DFT results

Crystal, Symmetry, Method, Remark, Highest zone-center phonon [cm-1]
Ba2PtCuZn6, R-3m, PET-OMat-S (machine-learned potential), without LO-TO splitting, 253